Calculated properties

According to DFT (LDA), hexagonal Co4NiCu [P-6, hexagonal] has a μ_orb of the most magnetic element of 0.068 μ_B, a Poisson's ratio (Voigt–Reuss–Hill average) of 0.315, a vL (polycrystal) of 6.360 km s⁻¹, a transverse sound velocity vt of the polycrystalline aggregate of 3.303 km s⁻¹ and a Debye temperature derived from elastic moduli of 508.1 K.
According to DFT (r2SCAN), hexagonal PtZn2Al [P63/mmc, hexagonal] has a volume per atom of 15.5 Å³/atom.
According to DFT (r2SCAN), tetragonal TaRh [P4/nmm, tetragonal] (remark: doubtful) has a Fermi velocity averaged over the Fermi surface of 3.945 10⁵ m/s.
According to DFT (r2SCAN), trigonal CsHgScF6 [P312, trigonal] (with the lattice vectors of CsHgGaF6) has a me* of 0.90 m0.
At the MACE-MPA-0 (machine-learned potential) level, monoclinic Co3Ru2Si5 [C2/m, monoclinic] shows an E_form of -0.48 eV atom⁻¹.
According to SevenNet-l3i5 (machine-learned potential), monoclinic Nb2TaMo6 [C2/m, monoclinic] has an E_form of -0.13 eV atom⁻¹.
According to hybrid DFT (HSE06), rhombohedral KLiAuAs [R3m, rhombohedral] (remark: doubtful: it includes the strain energy of another functional's geometry) has an E_form of -0.54 eV atom⁻¹.
At the DFT (r2SCAN) level, monoclinic Sn2MnTe4 [C2/m, monoclinic] (spin-parallel state) shows a magnetization M of 0.57 Bohr magnetons per atom.
According to MACE-MPA-0 (machine-learned potential), orthorhombic TiNbSi4 [F222, orthorhombic] (-2.4% strain applied along the [010] axis) has a volume per atom of 14.3 Å³/atom.
According to DFT (r2SCAN), trigonal Ti3VC2P2 [P-3m1, trigonal] (+1.2% strain applied along the [0001] axis) has a lattice constant a of 3.143 Å, a unit-cell parameter c of 22.84 Å, a density ρ of 4.768 g/cm³, an average nearest-neighbor distance ⟨dNN⟩ of 2.223 Å, a shortest center-to-vertex distance in the V coordination polyhedron of 2.114 Å and a longest V–neighbour distance in the first coordination sphere of 2.114 Å.
According to MS-B86bl, Sc4GeTe3 [Pm-3m] (remark: doubtful) has an electronic density of states near the Fermi level (within about 0.2 eV) of 0.441 states/eV per atom.
At the hybrid DFT (HSE06) level, tetragonal gadolinium cuprate (Gd2CuO4) [I4/mmm, tetragonal] (at a pressure of 2 GPa) (remark: doubtful: a missing or small moment may come from starting with too little spin, or none) shows a magnetization M of 1.99 Bohr magnetons per atom.